{"formula": "Th2S2SeH2", "case": "free-standing 2D crystal", "xc": "HSE06", "electron affinity [eV]": 4.18}
{"formula": "TlPO3", "sg": "P21/c", "case": "(001) face, 6.0 Å film", "xc": "PBEsol", "electron affinity [eV]": 2.57}
{"formula": "PbF3", "sg": "Fm-3m", "case": "(001) face, 18.0 Å film", "xc": "PBEsol", "electron affinity [eV]": 6.41}
{"formula": "Hf2ZrS3Se3", "sg": "P31m", "case": "free-standing 2D crystal, 2 layers", "xc": "rev-vdW-DF2", "remark": "doubtful", "electron affinity [eV]": 5.26}